| Crystal | Symmetry | Functional | Bulk modulus K [GPa] |
|---|---|---|---|
| Ba2Zn2Ge | C2/m | DFT (r2SCAN) | 30 |
| Ni2Ge | Pmmn | DFT (r2SCAN) | 178 |